Simulation summary

- Si-O bond breaking by OH⁻(aq) in SiO$_{2}$ modeled as a Si(OSiH$_{3}$)$_{2}$F-OSiH$_{3}$ cluster, associative pathway, 3 additional explicit waters, etchant concentration 1 mol/L: ωB97M-V/SMD//B3LYP-D4 (remark: this method missed its lab check) overall free-energy barrier ΔG‡ (25 °C, largest climb from the reactants or any earlier minimum) 50.3 kJ mol⁻¹, common logarithm of the transition-state theory (TST) rate per bond per second in 1 molar etchant at 25 °C 4.0
- anatase-phase TiO$_{2}$ in which tellurium replaces 2 of the titanium atoms in 8 formula units, single SQS, relaxed to zero stress, space group P-1, ideal anatase axes with a ≤ b, single domain at 0 K and constant strain: DFT-PBEsol (remark: the same calculation in r2SCAN+rVV10 missed its lab check) lowest principal static dielectric constant 24.6, middle eigenvalue of ε$_{static}$ 27.3, maximum principal static relative permittivity 72.6
- Cu$_{2}$O(100) with 5.6 bridging OH/nm² (model of native copper oxide), reaction O-H* + RuCpEt(CO)2 → O-Ru(C5H5)(CO)2* + C2H6 (RuCpEt(CO)2 = dicarbonyl(cyclopentadienyl)(ethyl)ruthenium), simulation cell cross-section 1.43 nm²: optB88-vdW//r2SCAN+rVV10 (remark: r2SCAN+rVV10 missed its lab check on barriers) activation barrier relative to the adsorbed state 1.64 eV, TS energy relative to separated reactants 0.78 eV
- α-cristobalite SiO2(101) with 4.9 single silanols per nm², surface O atom (bonded to Si, and to Hf of the adsorbate; 0.3 Å below the adsorbate-free surface's top heavy atom) beside the adsorbed product of the step O-Hf(NEtMe)3* + iPrOH → O-Hf(NEtMe)2(OiPr)* + HNEtMe (earlier: Hf(NEtMe)4 binds at O-H and loses NEtMe as HNEtMe), coverage 0.61 per nm²: HSE06 ΔSCF on r2SCAN+rVV10 geometries (remark: its lab check passed, but had no case like this; the product may have lower forms) O 1s core ionization energy (relative to the vacuum level of the surface with no adsorbate, calibrated using one experimental peak) 536.35 eV, O 1s binding energy shift relative to the substrate peak -1.60 eV
- the gas-phase dissociative electron attachment e⁻ + SiMe3(tBu) → SiMe2(tBu) + CH3⁻: PBE0-D3(BJ)//ωB97X-D3(BJ) (remark: not checked against measurements) thermodynamic threshold (T = 0 K) 3.85 eV
- reaction Ru(tmm)(CO)3* → Ru(CH2C(CH)CH2)(CO)3* + H* on Ru(0001) precovered with 1.9 tmm per nm², 1.59 nm² cell, tmm: trimethylenemethane: rev-vdW-DF2 transition-state C–H bond length for the bond being broken 1.63 Å, magnitude of the imaginary vibrational wavenumber at the saddle point, slab kept rigid 810 1/cm, Q$_{ads}$^TS (Bader, net) -1.11 e, zero-point energy correction to the forward activation energy -0.12 eV
- the gas-phase ligand exchange HfF4 + Zn(C2H5)2 → Hf(C2H5)F3 + Zn(C2H5)F: collision-limit rate theory on PW6B95-D3(BJ)//ωB97X-D3(BJ) (remark: not checked against measurements; no saddle was found, and the real rate may be far lower) log10 k$_{∞}$ at 100 °C (upper limit, k$_{∞}$ in cm³ molecule⁻¹ s⁻¹) -22.0, log10 k$_{∞}$ at 200 °C (upper limit, k$_{∞}$ in cm³ molecule⁻¹ s⁻¹) -19.1, log10 k$_{∞}$ at 300 °C (upper limit, k$_{∞}$ in cm³ molecule⁻¹ s⁻¹) -17.3, log10 k$_{∞}$ at 400 °C (upper limit, k$_{∞}$ in cm³ molecule⁻¹ s⁻¹) -15.9
- amorphous Ta$_{2}$O$_{5}$ surface with an OH density of 4.7 nm⁻², reaction O-H* + MoCl5 → O-MoCl4* + HCl at a full inhibitor layer of acetylacetone (enol) (bound by Hacac + OH* → C5H7O2* + H2O; 3.1 per nm²), less one molecule per cell,, simulation cell cross-section 1.27 nm²: r2SCAN+rVV10 (remark: one patch of a glass that a learned potential made; the slab has a lower form) TS bond length of the reacting H–Cl pair 1.50 Å, TS bond length of the reacting Mo–O pair 1.87 Å, TS bond length of the reacting O–H pair 1.27 Å, TS bond length of the reacting Mo–Cl pair 2.74 Å